First-principles data

r2SCAN run on YAg2Au4Al (space group R-3m, rhombohedral) finished: optical dielectric constant (real part, 633 nm) = -14, imaginary relative permittivity (2nk) at 633 nm = 19
r2SCAN run on SrCu2Ga2 (space group I4/mmm) finished: optical dielectric constant (real part, 633 nm) = -21, imaginary relative permittivity (2nk) at 633 nm = 14
r2SCAN run on V2Ni5Ru (space group Pbam, orthorhombic) finished: optical dielectric constant (real part, 633 nm) = -8.6, imaginary relative permittivity (2nk) at 633 nm = 50
r2SCAN run on ScFe3B2 (space group P6/mmm, hexagonal) finished: optical dielectric constant (real part, 633 nm) = -3.0, imaginary relative permittivity (2nk) at 633 nm = 20
r2SCAN run on Sr3Ag4Si2 (space group C2/m) finished: optical dielectric constant (real part, 633 nm) = -8.3, imaginary relative permittivity (2nk) at 633 nm = 17
r2SCAN run on Pd2Cu4Au3 (space group C2/m) finished: optical dielectric constant (real part, 633 nm) = -8.5, imaginary relative permittivity (2nk) at 633 nm = 15
r2SCAN run on WFeRu2 (space group P4/mmm, tetragonal) finished: optical dielectric constant (real part, 633 nm) = 1.6, imaginary relative permittivity (2nk) at 633 nm = 44
r2SCAN run on LaPdCuGa2 (space group P4/nmm, tetragonal) finished: optical dielectric constant (real part, 633 nm) = -9.6, imaginary relative permittivity (2nk) at 633 nm = 14
r²SCAN+rVV10 run on Sr7Bi3N2 (space group Cmmm, orthorhombic) finished: optical dielectric constant (real part, 633 nm) = 8.9, imaginary relative permittivity (2nk) at 633 nm = 3.1
r2SCAN run on MgPdP (space group P21/m) finished: optical dielectric constant (real part, 633 nm) = 3.1, imaginary relative permittivity (2nk) at 633 nm = 6.5
r2SCAN run on Zr2GeN (space group P63/mmc, hexagonal) finished: optical dielectric constant (real part, 633 nm) = 0.36, imaginary relative permittivity (2nk) at 633 nm = 17
r2SCAN run on Hf6PdSn2 (space group P-62m) finished: optical dielectric constant (real part, 633 nm) = -1.1, imaginary relative permittivity (2nk) at 633 nm = 21